When SiGe (F-43m) with P on 0.926% of the Ge sites (2.2×10²⁰ cm⁻³) (ordered alloy, periodic array of neutral dopants, at the undoped r2SCAN lattice, no spin-orbit coupling) is calculated with TASK on r²SCAN geometries (remark: not checked against measurements), the free electrons per dopant is 1.
When GaN (space group P63mc) doped with 1.2×10²¹ cm⁻³ Ge (2.78% of the Ga sublattice) (periodically repeated neutral dopants, lattice constants fixed at the undoped r2SCAN values, no SOC) is calculated with LAK on r²SCAN geometries (remark: not checked against measurements), the free electrons per dopant is 1.
We ran LAK on r²SCAN geometries on 4H-SiC (P63mc) with As on 2.78% of the C sites (1.3×10²¹ cm⁻³) (periodic array of neutral dopants, site beside 4 Si (hexagonal), at the undoped r2SCAN lattice, site symmetry 3m, no spin-orbit coupling) (remark: not checked against measurements; another form is close in energy, and other methods may prefer it) and found that its free electrons per dopant is 1.
When 3C-SiC (space group F-43m) doped with 3.0×10²¹ cm⁻³ Bi occupying 6.25% of the Si sites (periodically repeated neutral dopants, lattice constants fixed at the undoped r2SCAN values, no SOC) is calculated with HSE06 on r²SCAN geometries (remark: not checked against measurements), the free electrons per dopant is 1 and the calculated intrinsic band gap of the host material is 2.223 eV.
When P-substituted Si3Ge (P-4m2 host, 3.12% P occupancy of the Ge sites, 3.8×10²⁰ dopants per cm³) (ordered alloy, periodic dopants in charge state q = 0, undoped lattice parameters from r2SCAN, w/o SOC) is calculated with LAK on r²SCAN geometries (remark: not checked against measurements), the free electrons per dopant is 1.
When 3C-SiC (space group F-43m) doped with 1.5×10²¹ cm⁻³ Te occupying 3.12% of the Si sites (without spin-orbit coupling, r2SCAN cell size and shape kept as before doping, periodically spaced neutral dopants, local point group -43m) is calculated with r2SCAN meta-GGA (remark: not checked against measurements; another form is close in energy, and other methods may prefer it), the free electrons per dopant is 2.
We ran r2SCAN meta-GGA on GaN:Sn (P6_3mc, N_Sn = 6.1×10²⁰ cm⁻³, substitutional on 1.39% of the Ga sublattice) (periodically repeated neutral dopants, lattice constants fixed at the undoped r2SCAN values, no SOC) (remark: not checked against measurements) and found that its free electrons per dopant is 1.
We ran r2SCAN meta-GGA on Ge:Te (Fd-3m, 3.12 at.% substitutional, N_Te = 1.4×10²¹ cm⁻³) (non-SOC calculation, ordered array of neutral impurities, host at its undoped r2SCAN lattice constants, conduction band edge defined at L) (remark: not checked against measurements) and found that its free electrons per dopant is 2.
When P-doped 4H-SiC (P6₃mc, 3.0×10²¹ cm⁻³, 6.25% of Si sites substituted) (ordered neutral k-site dopants, 4 C neighbors, undoped-host lattice (r2SCAN), site sym. 3m, w/o SOC) is calculated with HSE06 on r²SCAN geometries (remark: not checked against measurements; another form is close in energy, and other methods may prefer it), the free electrons per dopant is 1.
When In2O3 (Ia-3) with H on 4.17% of the O sites (1.9×10²¹ cm⁻³) (periodic array of neutral dopants, at the undoped r2SCAN lattice, no spin-orbit coupling) is calculated with LAK on r²SCAN geometries (remark: not checked against measurements), the free electrons per dopant is 1.
We ran TASK on r²SCAN geometries on GaAs (F-43m) at a substitutional Sn doping level of 6.9×10²⁰ cm⁻³ (Ga-site dopant fraction x = 3.12%) (periodically repeated neutral dopants, lattice constants fixed at the undoped r2SCAN values, no SOC) (remark: not checked against measurements) and found that its free electrons per dopant is 1.
When InGaZnO4:Sb (R3m) at a doping concentration of 7.7×10²⁰ cm⁻³ (6.25% of Zn replaced) (Ga/Zn layer-ordered crystal, periodic neutral dopants on Cs sites, pristine r2SCAN cell, no SOC) is calculated with r2SCAN meta-GGA (remark: not checked against measurements; one dopant per cell can't show mixed charge states), the free electrons per dopant is 1.